Relaxed structures from a DFT study of Mg on Hf's site near the interface of amorphous HfO2 on amorphous SiO2

They can include metastable forms and reference structures, such as a clean host or a free molecule. Learned potentials proposed many of the starting structures, and made any amorphous part.

A periodic cell (Hf39MgO150Si35), relaxed in HSE06:
225
Lattice="11 0 0 0 11 0 0 0 24.3671" pbc="T T T"
O 6.959 3.367 0.096
Hf 7.964 7.261 0.104
Si 8.098 2.215 0.217
O 0.638 8.898 0.415
O 1.175 3.336 0.465
Hf 4.152 7.439 0.851
O 9.402 2.759 1.043
Hf 10.62 4.676 1.096
O 7.432 1.036 1.194
O 6.038 7.943 1.226
O 8.75 5.749 1.42
O 8.65 8.597 1.449
Hf 6.869 9.824 1.443
Hf 0.272 10.576 1.494
O 2.314 0.087 1.597
Hf 2.238 2.165 1.914
O 4.364 2.487 1.988
O 0.728 5.886 2.222
O 3.187 8.742 2.154
O 3.436 6.348 2.416
O 9.554 10.811 2.546
O 0.392 1.52 2.662
O 4.956 3.566 2.722
O 5.38 10.827 2.75
O 0.407 9.106 2.904
Hf 6.089 1.844 3.022
Hf 9.346 1.832 3.003
O 7.63 3.104 2.994
O 9.962 4.158 3.167
Hf 1.754 7.563 3.18
O 1.812 3.566 3.332
Hf 8.048 5.07 3.254
Hf 9.386 8.714 3.328
O 7.375 9.379 3.359
Hf 3.416 10.291 3.425
O 6.121 5.617 3.669
O 2.736 1.137 3.865
Hf 4.131 5.174 3.852
O 7.912 0.81 4.221
Hf 0.475 5.04 4.242
O 8.364 6.9 4.303
O 10.896 7.153 4.267
O 2.571 8.741 4.644
O 2.251 6.01 4.672
O 5.542 1.562 4.879
Hf 1.263 2.006 4.918
Hf 6.428 10.287 4.885
O 10.039 2.254 4.991
O 4.451 10.193 5.157
O 9.36 9.27 5.285
O 3.89 3.847 5.388
O 7.77 4.543 5.418
O 0.34 0.211 5.528
O 6.077 8.325 5.48
O 4.567 6.316 5.572
Hf 6.655 6.41 5.601
O 1.255 3.861 5.761
Hf 9.176 0.364 5.921
O 10.245 5.342 5.91
Hf 9.842 7.332 6.035
Hf 4.064 8.393 6.169
Hf 4.436 2.187 6.438
Hf 9.199 3.626 6.499
O 2.412 1.632 6.62
Hf 2.714 5.125 6.637
O 7.303 10.689 6.632
O 8.389 1.866 7.036
O 8.102 6.869 7.031
O 0.413 8.082 7.078
Hf 0.825 10.108 7.081
O 3.135 6.989 7.444
O 2.74 9.676 7.411
O 4.895 0.519 7.553
O 9.835 10.466 7.649
O 5.91 2.865 7.663
O 5.049 8.735 7.926
O 0.023 3.059 7.977
O 3.403 3.66 7.977
O 1.213 5.532 8.01
O 5.814 5.772 8.145
Hf 6.801 0.978 8.206
O 8.857 4.325 8.341
Hf 1.803 2.212 8.534
O 0.924 0.413 8.625
Hf 1.637 7.465 8.758
Hf 7.787 6.03 8.896
Hf 4.021 10.317 8.985
Hf 10.803 4.641 9.23
Hf 5.121 4.012 9.288
O 9.758 6.468 9.351
Hf 4.904 7.347 9.359
O 3.329 1.26 9.52
O 8.422 1.12 9.59
O 0.377 8.942 9.575
O 6.119 10.437 9.575
O 3.167 8.452 9.686
Hf 10.125 10.774 9.653
O 6.94 7.577 9.818
O 3.824 5.75 9.949
O 5.951 2.188 10.108
O 6.941 4.578 10.156
O 1.372 3.543 10.268
O 1.08 6.297 10.474
Hf 7.948 2.844 10.621
O 9.059 9.282 10.627
O 9.81 3.669 10.848
Hf 10.393 7.675 10.921
O 10.838 0.934 11.025
O 3.975 3.625 11.042
Hf 7.061 9.345 10.981
O 5.129 8.329 11.298
O 3.901 10.568 11.264
Hf 4.19 1.658 11.413
Hf 2.573 5.07 11.433
Hf 0.253 2.612 11.872
O 8.985 6.66 11.972
Si 4.183 9.293 12.214
O 7.314 10.88 12.159
O 2.339 1.862 12.338
O 7.842 2.403 12.485
O 0.348 7.918 12.603
O 5.415 1.543 12.941
O 0.983 4.34 12.961
O 3.451 5.914 12.983
O 7.258 8.222 13.015
O 2.925 8.693 13.023
Si 6.976 1.154 13.075
Si 8.394 7.081 13.384
O 5.201 9.736 13.426
O 0.268 1.885 13.739
Si 1.793 1.405 13.828
O 1.902 10.833 13.987
Si 0.048 7.616 14.147
O 9.597 4.154 14.249
O 7.698 5.894 14.222
Si 6.143 8.662 14.166
Si 4.286 6.044 14.348
Si 0.191 4.559 14.409
O 5.331 7.301 14.4
O 9.453 7.835 14.358
Si 2.292 9.345 14.379
O 7.443 0.864 14.592
O 5.02 4.612 14.576
O 0.382 6.135 14.648
O 2.722 2.14 14.901
O 0.99 8.618 14.976
Si 8.366 4.741 15.15
O 7.005 9.356 15.345
O 3.385 9.354 15.565
O 7.163 3.798 15.723
O 3.423 6.297 15.711
O 0.646 3.868 15.794
Si 7.614 10.826 15.79
Si 5.547 3.914 15.945
O 4.866 2.476 16.269
Si 3.32 2.014 16.392
O 9.112 5.364 16.436
O 9.138 10.875 16.362
O 3.029 0.535 16.94
O 0.221 1.455 16.883
O 6.726 0.297 17.045
Si 0.816 2.968 17.117
Si 3.3 9.963 17.056
O 5.028 4.846 17.185
Si 4.144 6.215 17.165
O 2.419 2.942 17.369
O 5.23 7.383 17.43
Si 9.936 0.689 17.523
O 4.682 9.853 17.801
Si 8.87 5.733 17.977
O 2.293 9.079 17.951
O 7.545 6.581 18.102
O 9.057 1.863 18.247
Si 6.096 10.406 18.21
O 3.017 6.473 18.296
O 0.076 3.512 18.461
O 10.107 6.609 18.497
Si 6.388 7.556 18.543
O 6.959 9.072 18.524
O 10.341 10.684 18.731
O 8.65 4.397 18.851
Si 2.532 7.864 19.005
Si 9.617 3.14 19.086
O 5.907 0.319 19.505
O 1.151 7.599 19.722
Si 10.61 7.256 19.876
O 5.893 7.148 20.029
O 3.584 8.32 20.16
Si 9.801 10.228 20.193
O 9.825 8.622 20.251
O 8.296 10.731 20.454
Si 6.915 0.501 20.728
O 9.625 2.842 20.691
O 7.147 2.075 20.901
Si 4.677 7.508 21.034
O 10.42 6.179 21.071
O 10.693 10.899 21.363
O 3.978 6.168 21.595
Si 8.355 2.779 21.696
O 6.19 10.919 22.034
O 7.839 4.231 22.167
O 5.28 8.437 22.23
O 1.075 1.903 22.432
O 2.598 4.049 22.621
Si 10.624 6.612 22.62
O 0.938 7.594 22.567
Si 0.478 0.404 22.665
O 5.19 4.094 22.651
Si 3.879 5.048 22.768
O 1.735 10.305 22.84
Si 5.984 9.673 23.011
O 8.589 1.892 23.06
O 9.32 7.391 23.114
Si 6.642 4.432 23.259
Si 1.964 2.816 23.441
Si 1.547 8.751 23.493
O 10.807 5.383 23.65
O 7.349 9.209 23.744
O 6.667 5.935 23.771
O 3.089 8.536 23.886
O 10.753 0.385 24.093
O 2.981 1.816 24.215
O 3.824 5.793 24.18
Mg 3.312 10.823 24.197
O 5.181 10.238 24.318

A periodic cell (Hf39MgO150Si35), relaxed in HSE06:
225
Lattice="11 0 0 0 11 0 0 0 24.3671" pbc="T T T"
O 6.973 3.38 0.108
Hf 7.98 7.232 0.127
Si 8.093 2.201 0.223
O 1.325 3.183 0.469
O 0.686 8.948 0.462
O 3.899 2.291 0.582
Hf 4.169 7.443 0.87
O 7.363 1.023 1.131
O 9.402 2.711 1.073
Hf 10.638 4.604 1.118
O 6.05 7.944 1.242
O 8.786 5.673 1.383
Hf 6.886 9.85 1.415
O 8.644 8.56 1.475
Hf 0.325 10.678 1.502
O 2.365 0.224 1.559
Hf 2.442 2.292 2.096
O 3.182 8.778 2.137
O 0.694 5.869 2.225
O 3.413 6.359 2.413
O 9.541 10.846 2.447
O 4.378 3.223 2.734
O 5.318 10.925 2.67
O 0.422 1.534 2.782
Hf 5.88 1.942 2.889
O 0.438 9.199 2.932
O 7.527 3.043 2.973
Hf 9.344 1.825 3.067
O 9.923 4.123 3.192
Hf 8.027 5.028 3.219
Hf 1.747 7.583 3.182
Hf 9.406 8.794 3.316
O 7.368 9.47 3.337
O 1.733 3.635 3.39
Hf 3.406 10.311 3.424
O 6.069 5.496 3.567
Hf 4.093 5.06 3.771
O 2.789 1.187 3.912
O 8.31 6.886 4.22
O 8.063 0.76 4.319
Hf 0.436 5.073 4.269
O 10.864 7.197 4.25
O 2.59 8.745 4.63
O 2.224 6.02 4.66
O 5.61 1.581 4.812
Hf 6.466 10.367 4.893
Hf 1.227 2.026 4.954
O 10.054 2.29 5.06
O 4.473 10.219 5.121
O 9.332 9.268 5.293
O 3.894 3.855 5.403
O 7.757 4.537 5.367
O 6.094 8.36 5.442
O 4.576 6.322 5.503
Hf 6.647 6.438 5.499
O 0.34 0.216 5.582
O 1.242 3.885 5.787
O 10.216 5.373 5.922
Hf 9.196 0.384 6.003
Hf 9.82 7.368 6.039
Hf 4.091 8.395 6.142
Hf 4.455 2.172 6.396
Hf 9.164 3.649 6.495
O 2.425 1.646 6.622
Hf 2.726 5.139 6.619
O 7.308 10.699 6.669
O 8.059 6.854 6.986
O 8.384 1.891 7.086
O 0.408 8.072 7.078
Hf 0.831 10.101 7.129
O 3.141 7.003 7.415
O 2.755 9.689 7.389
O 4.901 0.522 7.533
O 5.9 2.869 7.639
O 9.836 10.419 7.699
O 5.058 8.733 7.912
O 0.028 3.06 7.991
O 3.405 3.671 7.976
O 1.228 5.531 8.011
Hf 6.793 0.997 8.235
O 5.786 5.769 8.175
O 8.855 4.333 8.345
Hf 1.819 2.231 8.53
O 0.925 0.428 8.648
Hf 1.648 7.451 8.755
Hf 7.774 6.036 8.873
Hf 4.024 10.319 8.971
Hf 10.806 4.648 9.226
Hf 5.114 4.019 9.273
O 9.749 6.479 9.331
Hf 4.907 7.353 9.355
O 3.343 1.262 9.512
O 8.432 1.119 9.614
O 0.393 8.936 9.573
O 6.112 10.441 9.579
O 3.171 8.462 9.67
Hf 10.128 10.779 9.687
O 6.946 7.587 9.807
O 3.799 5.769 9.946
O 5.964 2.191 10.086
O 6.945 4.584 10.15
O 1.379 3.546 10.274
O 1.069 6.289 10.469
Hf 7.959 2.861 10.621
O 9.066 9.278 10.642
O 9.82 3.676 10.85
Hf 10.396 7.668 10.914
O 3.986 3.631 11.034
Hf 7.064 9.345 10.981
O 10.846 0.928 11.066
O 5.132 8.332 11.297
O 3.9 10.571 11.263
Hf 4.193 1.661 11.403
Hf 2.576 5.071 11.431
Hf 0.262 2.62 11.879
O 8.993 6.652 11.972
Si 4.187 9.298 12.211
O 7.322 10.883 12.156
O 2.352 1.872 12.339
O 7.843 2.413 12.483
O 0.359 7.908 12.594
O 5.42 1.545 12.929
O 0.992 4.346 12.967
O 3.462 5.91 12.983
O 7.265 8.22 13.008
O 2.932 8.696 13.024
Si 6.981 1.159 13.067
Si 8.404 7.083 13.381
O 5.208 9.739 13.423
O 0.286 1.895 13.749
Si 1.81 1.415 13.831
O 1.929 10.844 13.994
Si 0.059 7.619 14.14
O 7.712 5.901 14.232
Si 6.151 8.663 14.16
O 9.608 4.159 14.253
Si 4.297 6.043 14.345
O 9.463 7.842 14.35
Si 0.203 4.565 14.415
O 5.339 7.302 14.394
Si 2.303 9.351 14.38
O 7.445 0.871 14.586
O 5.037 4.614 14.579
O 0.391 6.141 14.656
O 2.74 2.153 14.902
O 0.994 8.63 14.967
Si 8.382 4.748 15.158
O 7.014 9.358 15.337
O 3.391 9.347 15.573
O 7.179 3.806 15.734
O 3.435 6.296 15.709
O 0.656 3.871 15.8
Si 7.615 10.831 15.783
Si 5.563 3.918 15.95
O 4.881 2.48 16.275
Si 3.336 2.019 16.392
O 9.137 5.366 16.442
O 9.137 10.883 16.359
O 3.049 0.537 16.936
O 0.23 1.452 16.885
O 6.717 0.299 17.031
Si 0.828 2.965 17.119
Si 3.306 9.965 17.06
O 5.039 4.848 17.189
Si 4.162 6.221 17.16
O 2.43 2.94 17.374
O 5.261 7.381 17.406
Si 9.947 0.68 17.522
O 4.683 9.846 17.817
Si 8.896 5.728 17.985
O 2.29 9.089 17.958
O 7.582 6.592 18.104
Si 6.101 10.408 18.204
O 9.076 1.847 18.267
O 3.041 6.491 18.294
O 0.088 3.506 18.465
O 10.139 6.584 18.526
Si 6.412 7.56 18.524
O 6.975 9.078 18.508
O 10.354 10.651 18.711
O 8.659 4.387 18.849
Si 2.547 7.875 19.009
Si 9.631 3.134 19.092
O 5.927 0.321 19.501
O 1.181 7.593 19.751
Si 10.641 7.235 19.903
O 5.909 7.147 20.006
O 3.607 8.336 20.155
Si 9.82 10.208 20.178
O 9.849 8.601 20.272
O 8.318 10.717 20.436
Si 6.943 0.493 20.719
O 9.643 2.853 20.702
O 7.173 2.067 20.9
Si 4.699 7.51 21.014
O 10.467 6.152 21.097
O 10.712 10.9 21.337
O 3.993 6.174 21.572
Si 8.369 2.784 21.701
O 6.235 10.899 22.027
O 7.842 4.234 22.169
O 5.312 8.422 22.216
O 1.137 1.863 22.405
Si 0.501 0.374 22.645
O 2.601 4.086 22.603
O 5.198 4.105 22.645
O 0.974 7.526 22.65
Si 10.671 6.532 22.66
Si 3.898 5.072 22.759
O 1.737 10.261 22.817
Si 6.033 9.646 22.992
O 8.606 1.905 23.067
O 9.371 7.302 23.172
Si 6.648 4.434 23.263
Si 2.007 2.815 23.374
Si 1.556 8.735 23.523
O 10.864 5.269 23.655
O 7.394 9.177 23.732
O 3.231 1.715 23.792
O 6.662 5.935 23.783
O 3.112 8.553 23.898
O 10.779 0.39 24.069
O 3.834 5.823 24.164
Mg 3.352 10.692 24.224
O 5.23 10.199 24.303

A periodic cell (Hf39MgO150Si35, charge -1, net moment 1 μB), relaxed in HSE06:
225
Lattice="11 0 0 0 11 0 0 0 24.3671" pbc="T T T"
O 5.112 10.077 0.009
Mg 3.454 0.108 0.13
O 6.961 3.63 0.054
Hf 7.964 7.326 0.147
O 0.334 9.201 0.068
Si 7.953 2.349 0.199
O 1.136 3.324 0.559
Hf 4.248 7.71 0.9
O 7.007 1.226 0.952
O 9.27 2.789 1.071
Hf 10.588 4.65 1.147
O 1.759 0.365 1.16
O 6.203 7.991 1.264
O 8.913 8.62 1.424
O 8.687 5.785 1.475
Hf 7.25 10.013 1.504
Hf 10.964 10.632 1.495
O 4.063 0.911 1.914
O 9.036 0.133 1.956
Hf 2.365 2.149 1.975
O 3.186 9.012 2.21
O 0.652 5.884 2.276
O 3.488 6.588 2.461
O 4.242 3.389 2.552
Hf 5.682 1.922 2.708
O 0.291 9.072 2.771
O 0.137 1.333 2.894
O 5.836 10.734 2.932
O 7.389 3.035 2.98
Hf 9.213 1.885 3.091
O 9.841 4.116 3.216
Hf 7.941 4.979 3.224
Hf 1.819 7.669 3.283
O 1.526 3.444 3.367
Hf 9.402 8.291 3.37
O 7.59 9.15 3.362
Hf 3.724 10.479 3.427
Hf 4.083 5.082 3.693
O 6.042 5.532 3.685
O 2.543 1.016 3.872
O 8.164 0.609 4.348
Hf 0.439 5.01 4.278
O 8.41 6.69 4.324
O 10.977 7.136 4.388
O 2.259 5.946 4.598
O 5.395 1.631 4.654
O 2.611 8.738 4.739
Hf 6.65 10.112 4.848
Hf 1.147 1.989 4.926
O 10.011 2.307 5.135
O 4.649 10.13 5.166
O 9.398 9.117 5.277
O 3.932 3.871 5.353
O 7.695 4.44 5.458
O 6.173 8.188 5.485
O 0.308 0.177 5.62
O 4.519 6.29 5.599
Hf 6.587 6.245 5.699
O 1.303 3.869 5.794
Hf 9.227 0.339 6.04
O 10.229 5.298 5.981
Hf 9.878 7.303 6.166
Hf 4.133 8.36 6.161
Hf 4.476 2.172 6.337
Hf 9.148 3.615 6.548
O 2.45 1.623 6.584
Hf 2.779 5.136 6.583
O 7.339 10.642 6.685
O 8.415 1.83 7.137
O 8.111 6.795 7.062
O 0.48 8.033 7.149
Hf 0.873 10.067 7.127
O 2.797 9.676 7.417
O 4.916 0.53 7.54
O 3.207 6.984 7.5
O 5.94 2.855 7.598
O 9.869 10.306 7.72
O 3.442 3.663 7.949
O 5.106 8.738 7.927
O 0.052 3.039 8.009
O 1.271 5.514 8.03
O 5.869 5.752 8.078
Hf 6.808 0.955 8.213
O 8.862 4.259 8.449
Hf 1.857 2.213 8.467
O 0.934 0.419 8.625
Hf 1.696 7.422 8.793
Hf 7.824 6.013 8.934
Hf 4.053 10.313 8.963
Hf 5.148 3.979 9.231
Hf 10.861 4.621 9.234
O 9.807 6.465 9.324
Hf 4.929 7.34 9.338
O 3.345 1.251 9.505
O 8.463 1.083 9.631
O 0.442 8.922 9.634
O 6.139 10.431 9.596
O 3.218 8.452 9.703
Hf 10.162 10.752 9.69
O 6.961 7.564 9.824
O 3.854 5.745 9.942
O 5.991 2.177 10.052
O 6.926 4.581 10.165
O 1.419 3.533 10.28
O 1.113 6.266 10.502
Hf 8.002 2.857 10.573
O 9.089 9.253 10.651
O 9.859 3.666 10.879
Hf 10.429 7.653 10.923
O 4.019 3.61 11.009
Hf 7.087 9.335 10.983
O 10.887 0.9 11.076
O 5.162 8.315 11.302
O 3.917 10.559 11.258
Hf 4.209 1.647 11.378
Hf 2.624 5.047 11.426
Hf 0.301 2.599 11.87
O 8.998 6.639 11.966
Si 4.2 9.281 12.197
O 7.347 10.847 12.197
O 2.389 1.865 12.346
O 7.869 2.388 12.437
O 0.375 7.884 12.61
O 5.438 1.544 12.897
Si 6.994 1.159 13.05
O 1.02 4.329 12.982
O 3.502 5.886 12.993
O 7.279 8.207 13.022
O 2.939 8.683 13.009
Si 8.414 7.065 13.378
O 5.207 9.725 13.421
Si 1.842 1.409 13.834
O 0.32 1.893 13.756
O 1.948 10.836 13.993
O 7.725 5.878 14.223
Si 0.073 7.598 14.153
Si 6.162 8.666 14.163
O 9.634 4.147 14.293
Si 0.234 4.546 14.426
Si 4.327 6.033 14.36
O 5.361 7.3 14.421
O 9.476 7.812 14.355
Si 2.314 9.338 14.366
O 7.387 0.917 14.6
O 5.074 4.609 14.605
O 0.419 6.125 14.672
O 2.778 2.142 14.907
O 1.006 8.623 14.968
Si 8.408 4.759 15.18
O 7.016 9.389 15.332
O 3.406 9.331 15.554
O 3.457 6.28 15.722
O 7.213 3.819 15.78
O 0.692 3.865 15.82
Si 7.62 10.862 15.773
Si 5.593 3.913 15.977
O 4.921 2.466 16.285
O 9.172 10.943 16.251
Si 3.373 2.005 16.396
O 9.154 5.429 16.444
O 3.078 0.523 16.933
O 0.274 1.442 16.888
Si 3.345 9.951 17.04
O 6.813 0.287 17.101
Si 0.869 2.954 17.133
O 5.043 4.83 17.214
Si 4.167 6.204 17.182
O 2.472 2.926 17.381
O 5.26 7.364 17.447
Si 9.95 0.693 17.465
O 4.749 9.839 17.739
O 2.333 9.084 17.948
Si 8.911 5.757 17.996
O 7.55 6.539 18.148
O 9.107 1.867 18.23
Si 6.144 10.372 18.23
O 3.042 6.479 18.309
O 0.138 3.487 18.486
O 10.116 6.663 18.539
O 6.998 9.033 18.541
Si 6.403 7.528 18.577
O 10.256 10.601 18.617
O 8.716 4.396 18.828
Si 2.571 7.879 19.015
Si 9.663 3.134 19.087
O 5.912 0.225 19.557
O 1.2 7.597 19.744
Si 10.653 7.279 19.925
O 5.892 7.135 20.06
O 3.635 8.38 20.137
Si 9.819 10.263 20.142
O 9.921 8.669 20.323
O 8.313 10.706 20.502
O 9.617 2.858 20.691
Si 6.921 0.468 20.777
O 7.147 2.05 20.852
O 10.789 0.115 21.119
O 10.441 6.19 21.102
Si 4.689 7.562 21.061
O 3.898 6.287 21.635
Si 8.309 2.823 21.656
O 7.744 4.283 22.012
O 6.205 10.959 22.119
O 5.315 8.481 22.243
Si 0.54 0.421 22.505
O 1.111 1.94 22.575
O 0.964 7.562 22.608
O 1.753 10.313 22.592
O 5.124 4.238 22.655
Si 10.615 6.62 22.666
O 2.513 4.26 22.768
Si 3.841 5.218 22.863
O 8.526 2.016 23.063
Si 6.617 4.593 23.148
O 9.328 7.429 23.125
Si 6.002 9.692 23.088
Si 1.523 8.864 23.365
Si 1.99 2.936 23.543
O 6.723 6.115 23.562
O 10.757 5.385 23.704
O 10.565 0.124 23.799
O 7.418 9.312 23.791
O 2.935 8.613 24.02
O 3.177 2.112 24.242
O 3.943 6.027 24.24

A periodic cell (Hf39MgO150Si35, charge -1, net moment 1 μB), relaxed in HSE06:
225
Lattice="11 0 0 0 11 0 0 0 24.3671" pbc="T T T"
Mg 3.485 0.075 0.046
O 6.989 3.733 0.04
O 5.219 10.166 0.007
Hf 8.035 7.388 0.136
Si 7.924 2.409 0.189
O 0.624 8.906 0.386
O 1.141 3.335 0.535
O 6.931 1.309 0.919
Hf 4.282 7.694 0.92
O 1.709 0.291 1.065
O 9.235 2.853 1.071
Hf 10.592 4.667 1.142
O 6.245 8.019 1.23
O 9.022 8.742 1.395
Hf 10.799 10.442 1.407
O 8.709 5.872 1.512
Hf 7.197 10.058 1.462
O 8.937 0.176 1.877
O 3.969 0.859 1.901
Hf 2.331 2.169 1.978
O 3.147 9.034 2.169
O 0.657 5.879 2.293
O 4.16 3.368 2.531
O 3.47 6.606 2.472
Hf 5.632 1.919 2.675
O 0.105 1.28 2.81
O 0.223 9.121 2.95
O 5.808 10.75 2.917
Hf 9.219 1.869 3.047
O 7.342 3.018 2.977
O 9.821 4.117 3.215
Hf 7.918 4.957 3.206
Hf 1.759 7.682 3.253
O 7.559 9.128 3.301
O 1.481 3.418 3.365
Hf 9.361 8.258 3.376
Hf 3.695 10.446 3.453
Hf 4.053 5.087 3.688
O 6.014 5.511 3.657
O 2.474 0.972 3.832
O 8.174 0.575 4.323
Hf 0.415 4.997 4.291
O 8.36 6.659 4.339
O 10.935 7.101 4.398
O 5.34 1.639 4.623
O 2.233 5.943 4.598
O 2.636 8.73 4.696
Hf 6.659 10.083 4.821
Hf 1.121 1.963 4.932
O 10.006 2.291 5.119
O 4.662 10.124 5.173
O 3.909 3.862 5.339
O 9.317 9.078 5.282
O 7.671 4.41 5.442
O 6.165 8.167 5.465
O 0.294 0.151 5.627
O 4.51 6.273 5.585
Hf 6.582 6.224 5.68
O 1.29 3.851 5.789
Hf 9.214 0.315 6.025
O 10.207 5.277 5.998
Hf 9.855 7.283 6.178
Hf 4.132 8.346 6.151
Hf 4.466 2.169 6.33
Hf 9.122 3.593 6.537
O 2.44 1.609 6.569
Hf 2.766 5.126 6.574
O 7.317 10.633 6.664
O 8.407 1.806 7.124
O 8.085 6.767 7.063
O 0.469 8.017 7.138
Hf 0.859 10.051 7.142
O 2.789 9.665 7.405
O 4.901 0.525 7.536
O 3.195 6.974 7.483
O 5.937 2.844 7.59
O 9.851 10.287 7.716
O 3.436 3.647 7.938
O 5.099 8.72 7.919
O 0.045 3.019 8.004
O 1.265 5.498 8.025
O 5.851 5.734 8.089
Hf 6.797 0.938 8.201
O 8.846 4.232 8.445
Hf 1.853 2.201 8.464
O 0.922 0.411 8.629
Hf 1.693 7.405 8.787
Hf 7.813 5.991 8.936
Hf 4.046 10.301 8.956
Hf 5.139 3.968 9.227
Hf 10.85 4.601 9.224
O 9.796 6.446 9.316
Hf 4.924 7.328 9.338
O 3.337 1.238 9.507
O 8.455 1.069 9.619
O 0.437 8.908 9.614
O 6.133 10.415 9.584
O 3.212 8.441 9.694
Hf 10.146 10.744 9.686
O 6.957 7.548 9.822
O 3.838 5.736 9.935
O 5.984 2.162 10.047
O 6.917 4.564 10.169
O 1.414 3.517 10.27
O 1.106 6.255 10.498
Hf 8 2.844 10.563
O 9.085 9.236 10.64
O 9.858 3.652 10.872
Hf 10.43 7.64 10.915
O 4.016 3.6 11.006
Hf 7.083 9.322 10.977
O 10.871 0.884 11.079
O 5.16 8.305 11.301
O 3.923 10.551 11.258
Hf 4.222 1.636 11.377
Hf 2.618 5.034 11.425
Hf 0.301 2.583 11.865
O 9.012 6.628 11.973
Si 4.209 9.276 12.201
O 7.353 10.84 12.179
O 2.393 1.858 12.339
O 7.879 2.377 12.429
O 0.379 7.905 12.596
O 5.453 1.532 12.901
Si 7.012 1.146 13.047
O 1.018 4.323 12.969
O 3.501 5.878 12.989
O 7.29 8.205 13.017
O 2.952 8.68 13.019
Si 8.428 7.069 13.383
O 5.223 9.724 13.418
Si 1.854 1.411 13.832
O 0.328 1.885 13.753
O 1.972 10.84 14.002
Si 0.086 7.61 14.14
O 7.739 5.893 14.244
Si 6.175 8.662 14.161
O 9.637 4.154 14.296
Si 0.238 4.552 14.415
Si 4.33 6.034 14.354
O 5.365 7.3 14.406
O 9.49 7.827 14.35
Si 2.334 9.341 14.376
O 7.443 0.892 14.588
O 5.083 4.615 14.602
O 0.427 6.132 14.647
O 2.788 2.156 14.897
O 1.022 8.624 14.965
Si 8.42 4.768 15.194
O 7.035 9.378 15.332
O 3.426 9.334 15.564
O 3.462 6.288 15.717
O 7.221 3.829 15.785
O 0.705 3.876 15.807
Si 7.642 10.849 15.78
Si 5.601 3.927 15.978
O 4.928 2.479 16.284
O 9.179 10.912 16.319
Si 3.381 2.019 16.388
O 9.171 5.426 16.461
O 3.089 0.536 16.919
O 0.275 1.456 16.88
Si 3.353 9.965 17.046
O 6.792 0.293 17.074
Si 0.875 2.966 17.123
O 5.052 4.847 17.212
Si 4.181 6.226 17.174
O 2.478 2.937 17.373
O 5.281 7.383 17.419
Si 9.972 0.703 17.5
O 4.741 9.855 17.779
O 2.329 9.104 17.944
Si 8.92 5.765 18.012
O 7.56 6.551 18.148
O 9.111 1.885 18.231
Si 6.151 10.39 18.228
O 3.066 6.51 18.308
O 0.145 3.505 18.473
O 7.009 9.051 18.533
O 10.122 6.668 18.562
Si 6.412 7.545 18.564
O 10.342 10.679 18.698
O 8.724 4.407 18.85
Si 2.58 7.905 19.016
Si 9.678 3.146 19.09
O 5.95 0.259 19.549
O 1.209 7.612 19.735
Si 10.666 7.299 19.939
O 5.881 7.15 20.039
O 3.639 8.417 20.136
Si 9.868 10.291 20.205
O 9.926 8.689 20.319
O 8.355 10.758 20.507
O 9.661 2.858 20.694
Si 6.962 0.524 20.759
O 7.18 2.109 20.814
O 10.473 6.229 21.134
Si 4.709 7.619 21.059
O 10.809 0.058 21.274
Si 8.341 2.855 21.646
O 3.923 6.365 21.687
O 7.817 4.333 21.99
O 6.253 0.037 22.112
O 5.391 8.563 22.186
O 1.239 1.974 22.486
Si 0.609 0.469 22.611
O 5.199 4.306 22.598
O 1.04 7.605 22.602
Si 10.686 6.686 22.686
O 2.586 4.29 22.794
O 1.789 10.326 22.784
Si 3.906 5.255 22.873
O 8.495 2.05 23.06
Si 6.684 4.673 23.108
O 9.415 7.526 23.145
Si 6.065 9.752 23.06
Si 2.025 2.96 23.525
O 6.818 6.2 23.498
Si 1.608 8.816 23.512
O 10.778 5.44 23.725
O 7.478 9.36 23.767
O 3.135 8.585 23.92
O 10.747 0.421 23.973
O 3.158 2.092 24.271
O 4.044 5.99 24.29
